At the PET-MAD-S 1.6+D3(BJ) (machine-learned potential) level, the cadmium zinc telluride CdZnTe<sub>2</sub> in #8 shows an atomic volume of 31.2 Å³/atom.
According to r2SCAN meta-GGA, NbLaNaKO<sub>5</sub>(100) in #129 (film 11.5 angstroms in thickness) has a surface energy σ of 0.90 J m⁻².